First-principles data

Within optB88-vdW//rev-vdW-DF2, the reaction RuCp(CO)* → Ru(CO)* + (Cp)* on Ru(10-11) (remark: the same calculation in rev-vdW-DF2 missed its lab check; DFT didn't follow the whole path) is found to have an E_TS − E_IS, with the adsorbed reactant as initial state of 1.09 eV.